Computed values

V3O5F in Pmn2_1 by r²SCAN+U -> n-type DOS effective mass 3.5 m_0, effective DOS N_c (T = 300 K) 1.6e+20 cm⁻³, energy offset of the next same-spin conduction band 0.06 eV, absolute energy difference between the majority- and minority-spin conduction band edges 1.26 eV, valence-band hole effective mass 4.6 m_0, valence-band density-of-states effective mass 6.9 m_0
Ba2NdSbO6 in R-3 by r2SCAN -> n-type DOS effective mass 0.89 m_0, effective DOS N_c (T = 300 K) 2.1e+19 cm⁻³, gap to the next-higher conduction band 0.57 eV, valence-band hole effective mass 3.5 m_0, valence-band density-of-states effective mass 11 m_0, valence-band effective DOS at 300 K 8.7e+20 cm⁻³
C18H30F2O2P2 in P-1 by r²SCAN+rVV10 -> n-type DOS effective mass 10 m_0, effective DOS N_c (T = 300 K) 8e+20 cm⁻³, gap to the next-higher conduction band 1.42 eV, valence-band hole effective mass 17 m_0, valence-band density-of-states effective mass 13 m_0, valence-band effective DOS at 300 K 1.2e+21 cm⁻³
CuTaO3F in P-1 by r2SCAN -> n-type DOS effective mass 11 m_0, effective DOS N_c (T = 300 K) 9e+20 cm⁻³, energy offset of the next same-spin conduction band 0.02 eV, valence-band hole effective mass 17 m_0, valence-band density-of-states effective mass 11 m_0, valence-band effective DOS at 300 K 9.3e+20 cm⁻³